{"formula": "RhPt", "sg": "R-3m, no. 166", "case": "(10-10) in-plane biaxial strain of -1.5%", "xc": "DFT-PBEsol", "ε_⊥ (normal to the (10-10) plane) [%]": 1.558}
{"formula": "AgNaCl2", "sg": "R-3m, no. 166", "xc": "PET-OMat-S (machine-learned potential)", "cell volume per atom [A^3/atom]": 23}
{"formula": "Zr3TiN4", "sg": "P4/mmm", "xc": "LAK", "average DOS within approximately ±0.2 eV of the Fermi level [states/eV per atom]": 0.371}
{"formula": "Fe2SeTe", "sg": "P-6m2, no. 187", "case": "ε_[1-100] = +3%, uniaxial", "xc": "DFT-PBEsol", "unit-cell parameter a [Å]": 3.957, "c-axis lattice parameter [Å]": 4.912, "density ρ [g/cm³]": 8.105, "average distance from each atom to its closest neighbor [Å]": 2.453, "shortest bond length from Te to its first coordination sphere [Å]": 2.592, "first-shell Te bond distance (max.) [Å]": 2.614}
{"formula": "InAlSb2", "sg": "P3m1, no. 156", "case": "ε_[11-20] = +1.5%, uniaxial", "xc": "DFT (LDA)", "remark": "doubtful: the gap is so narrow that the bands may be crossed or inverted", "calculated electronic band gap [eV]": 0.1}
{"formula": "AgV2Sb3", "sg": "P-4m2, no. 115", "xc": "PET-OMat-S (machine-learned potential)", "remark": "without LO-TO splitting", "ω_max(Γ) [cm-1]": 228}
{"formula": "dinickel phosphide (Ni2P)", "sg": "P-62m, no. 189", "xc": "DFT-PBEsol", "average DOS within approximately ±0.2 eV of the Fermi level [states/eV per atom]": 0.637}
{"formula": "HfSn3S7Se", "sg": "Pm, no. 6", "xc": "SevenNet-0+D3(BJ) (machine-learned potential)", "lowest zone-center optical phonon frequency (negative if imaginary) [cm-1]": 24.78}
{"formula": "SrPbCl4", "sg": "R-3m", "case": "+3% uniaxial strain along [11-20]", "xc": "PET-MAD-S 1.6 (machine-learned potential)", "cell volume per atom [A^3/atom]": 29}
{"formula": "Al4P3As", "sg": "I-42m, no. 121", "xc": "DFT (LDA)", "bulk modulus B_0 [GPa]": 85}
{"formula": "SnSi4Ge5", "sg": "R3m, no. 160", "case": "(0001) in-plane biaxial strain of -1%", "xc": "GFN1-xTB (tight binding)", "average DOS within approximately ±0.2 eV of the Fermi level [states/eV per atom]": 0.068, "strain energy [meV per atom]": 2.213, "average in-plane normal stress (+ tensile, − compressive) [GPa]": -1.434}
{"formula": "PtCuAl", "sg": "P3m1, no. 156", "xc": "DFT-PBE", "formation energy per atom [eV per atom]": -0.3}